{"formula": "amorphous In-Ga-Zn oxide (In:Ga:Zn = 3:2:1)", "case": "Zn atom (bonded to 5 O at 1.98 to 2.30 Å), defect-free, quenched sample 5", "xc": "LAK on r2SCAN geometries", "remark": "such values missed their lab check; a learned potential made the glass", "⁶⁷Zn quadrupole coupling constant (C_Q) [MHz]": 18.8}
{"formula": "amorphous In-Zn oxide (In:Zn = 1:2)", "case": "Zn atom (bonded to 4 O; 3.63 Å from the defect) at an O vacancy holding one H (charge +1; as H on metal; the missing O was bonded to 2 In and 2 Zn; nearest metals Zn at 1.9 Å, In at 2.1 Å, In at 2.2 Å, Zn at 2.7 Å and Zn at 3.4 Å)", "xc": "r2SCAN", "remark": "such values missed their lab check; a learned potential made the glass; includes a lasting rearrangement of the glass", "⁶⁷Zn quadrupole coupling constant (C_Q) [MHz]": 12.9, "EFG asymmetry parameter η": 0.77}
{"formula": "a-InZnO (In:Zn = 1:1)", "case": "Zn atom (bonded to 4 O; 2.74 Å from the defect) at interstitial H (charge -1; as a hydroxyl; nearest metals Zn at 2.3 Å, In at 2.5 Å, Zn at 2.5 Å, Zn at 2.7 Å and In at 3.0 Å)", "xc": "HSE06 on r2SCAN geometries", "remark": "such values missed their lab check; a learned potential made the glass; it may ionize in a larger cell; metals trap two of the electrons, and in HSE06 such forms are almost never as stable as charge +1; includes a lasting rearrangement of the glass", "⁶⁷Zn quadrupole coupling constant (C_Q) [MHz]": 29.1}
{"formula": "amorphous In-Zn oxide (In:Zn = 1:5)", "case": "Zn atom (bonded to 4 O at 1.93 to 2.04 Å) (the higher in coupling of 2 such), defect-free, quenched sample 6", "xc": "r2SCAN with semicore states", "remark": "such values missed their lab check; a learned potential made the glass", "⁶⁷Zn quadrupole coupling constant (C_Q) [MHz]": 22.5}
{"formula": "amorphous multicomponent oxide with In, Ga and Zn cations in a mole ratio of 3:1:2", "case": "Zn atom (bonded to 4 O; 3.25 Å from the defect) at an O vacancy (charge 0; the missing O was bonded to 3 In and 1 Ga; nearest metals In at 1.9 Å, In at 2.1 Å, In at 2.3 Å, Ga at 2.9 Å and Zn at 3.3 Å)", "xc": "LAK on r2SCAN geometries", "remark": "such values missed their lab check; a learned potential made the glass", "⁶⁷Zn quadrupole coupling constant (C_Q) [MHz]": 8.8}
{"formula": "amorphous multicomponent oxide with In, Ga and Zn cations in a mole ratio of 1:2:1", "case": "Zn atom (bonded to 4 O; 3.29 Å from the defect) at interstitial H (charge +1; as a hydroxyl; nearest metals Ga at 2.5 Å, In at 2.7 Å, In at 3.0 Å, Zn at 3.0 Å and Ga at 3.1 Å)", "xc": "HSE06 on r2SCAN geometries", "remark": "such values missed their lab check; a learned potential made the glass", "⁶⁷Zn quadrupole coupling constant (C_Q) [MHz]": 28.9}
{"formula": "a-GaZnO (Ga:Zn = 1:5)", "case": "Zn atom (bonded to 4 O at 1.95 to 2.03 Å), quenched structure 7, no defects", "xc": "r2SCAN with semicore states", "remark": "such values missed their lab check; a learned potential made the glass", "⁶⁷Zn quadrupole coupling constant (C_Q) [MHz]": 11.6}
{"formula": "a-InZnO (In:Zn = 2:1)", "case": "Zn atom (bonded to 5 O; to 4 O without the defect; 3.90 Å from the defect) at an O vacancy (charge +2; the missing O was bonded to 4 In; nearest metals In at 2.4 Å, In at 2.4 Å, In at 2.7 Å, In at 2.9 Å and Zn at 3.6 Å)", "xc": "LAK on r2SCAN geometries", "remark": "such values missed their lab check; a learned potential made the glass", "⁶⁷Zn quadrupole coupling constant (C_Q) [MHz]": -26.5}